Calculated properties

Q: What does LDA give for Ru₂Al₃ (space group I4/mmm) (uniaxial strain ε = -2% along [100])?
A: The DOS near EF (about ±0.2 eV) is 0.292 states/eV per atom, the strain energy is 4.925 meV per atom and the σ (uniaxial, tension positive) is -5.881 GPa.

Task: estimate the HSE06 result for CdPd₂Cu (space group Fm-3m).
Answer: DOS near EF (about ±0.2 eV) 0.142 states/eV per atom, G_VRH 41.14 GPa, Young's modulus E in the Hill approximation 111.6 GPa, elastic tensor component C11 152.9 GPa, elastic tensor component C12 117.8 GPa and elastic tensor component C44 71.90 GPa

Task: estimate the r2SCAN+D3(BJ)-ATM result for TiRuAl₂ (space group Fm-3m).
Answer: DOS near EF (about ±0.2 eV) 0.985 states/eV per atom, Fermi velocity averaged over the Fermi surface 2.609 10⁵ m/s, spin polarisation in the vicinity of the Fermi level 76.66 % and highest spin moment of any atom 0.552 μ_B

Q: What does AM05 give for Mg₃GaO (space group Pm-3m)?
A: The DOS near EF (about ±0.2 eV) is 0.290 states/eV per atom.

Q: What does PBEsol give for Nb3Cu2Al (space group P4/mmm)?
A: The DOS near EF (about ±0.2 eV) is 0.649 states/eV per atom, the G_VRH is 68.87 GPa, the Young's modulus E in the Hill approximation is 182.2 GPa, the elastic tensor component C11 is 278.7 GPa, the elastic tensor component C12 is 108.7 GPa and the elastic tensor component C13 is 129.1 GPa.

Task: estimate the r²SCAN result for SrCuIn2Sn (space group I4mm) (on the lattice of SrAgIn2Sn).
Answer: DOS near EF (about ±0.2 eV) 0.214 states/eV per atom, isotropically averaged Drude plasma energy 4.023 eV, Drude ħω_p (ab-plane component) 4.655 eV, Drude plasma energy ħω_p along the c axis 2.280 eV, directionally averaged resistivity–mean free path product 29.45 10⁻¹⁶ Ω m² and basal-plane ρλ 22.33 10⁻¹⁶ Ω m²

Task: estimate the r²SCAN result for Ge₂Sn (space group P4/nmm) (with the lattice vectors of Ni₂Sn).
Answer: DOS near EF (about ±0.2 eV) 0.353 states/eV per atom

Task: estimate the HSE06 result for CoMo (space group Pm-3m) (remark: not the ground state).
Answer: DOS near EF (about ±0.2 eV) 0.559 states/eV per atom, spin polarisation in the vicinity of the Fermi level 8.00 % and highest spin moment of any atom 2.021 μ_B

Q: What does HSE12 give for La₂NiC₂ (space group I4/mmm)?
A: The DOS near EF (about ±0.2 eV) is 0.519 states/eV per atom.

Q: What does HSE12 give for PdInO₂ (space group R-3m)?
A: The DOS near EF (about ±0.2 eV) is 0.086 states/eV per atom.

Q: What does PBEsol give for BaCa (space group P6₃/mmc) (with the lattice vectors of BaSr)?
A: The DOS near EF (about ±0.2 eV) is 1.397 states/eV per atom, the Fermi velocity averaged over the Fermi surface is 2.305 10⁵ m/s, the isotropically averaged Drude plasma energy is 2.163 eV, the Drude ħω_p (ab-plane component) is 2.162 eV, the Drude plasma energy ħω_p along the c axis is 2.164 eV and the directionally averaged resistivity–mean free path product is 31.44 10⁻¹⁶ Ω m².

Q: What does PBEsol give for Os2S5 (space group C2/m) (remark: doubtful)?
A: The DOS near EF (about ±0.2 eV) is 0.348 states/eV per atom.